Compound	Symmetry	Method	Remark	ΔH_mix relative to MoTe2 (P21/m) and WTe2 (P21/m) [meV/atom]
ordered Mo0.25W0.75Te2	Pm, No. 6	rev-vdW-DF2	doubtful: it includes the strain energy of another functional's geometry	0.186
ordered Mo0.75W0.25Te2	Pm, No. 6	PET-MAD-S 1.6 (machine-learned potential)	doubtful: it includes the strain energy of another functional's geometry	2.533